* theta-aluminum(III) oxide, substitutional Si on the Al site complexed with a missing O atom, charge 0, spin 1/2, on the Al site with 4 O at a mean 1.77 Å and the O site with 3 Al at a mean 1.79 Å, about C1 symmetry, nucleus: O with 3 Al at 1.75 to 1.88 Å, 1.87 Å from the atom with the most spin: DFT-HSE06 Np↑ − Np↓ in the atom's PAW sphere 0.030 electrons
* monoclinic hafnium(IV) oxide, substitutional Mg on the Hf site complexed with substitutional W on the Hf site, charge +1, spin 1/2, about C1 symmetry, nucleus: O with 1 Mg at 2.01 Å and 2 Hf at 2.01 to 2.05 Å, 2.75 Å from the atom with the most spin: DFT-HSE06 (remark: this charge is never the stable one) Np↑ − Np↓ in the atom's PAW sphere 0.023 electrons
* monoclinic zirconium(IV) oxide in P2_1/c, substitutional La on the Zr site complexed with substitutional Sc on the Zr site, charge -1, spin 1/2, about C1 symmetry, nucleus: O with 1 O at 2.12 Å, 3 Zr at 2.18 to 2.21 Å and 1 Sc at 2.66 Å, 2.12 Å from the atom with the most spin: DFT-HSE06 (remark: this charge is never the stable one) Np↑ − Np↓ in the atom's PAW sphere 0.405 electrons
* zinc-blende boron nitride, substitutional Be on the B site complexed with the H interstitial, charge -1, spin 1/2, about C3v symmetry, nucleus: N with 3 B at 1.51 to 1.54 Å and 1 Be at 1.68 Å, 1.84 Å from the atom with the most spin, mean of 3 alike: DFT-HSE06 (remark: this charge is never the stable one) Np↑ − Np↓ in the atom's PAW sphere 0.039 electrons